Computed values

Crystal; Case; Method; Remark; Segregation energy at the most stable site, relative to the most stable site in bulk Ir (negative = bound) [eV]
Mo at the Σ7 (321)[-111] symmetric tilt grain boundary in fcc Ir; 1.21 solute atoms per nm²; r2SCAN; "this method missed its lab check; the solute's site lies off the boundary plane"; -0.01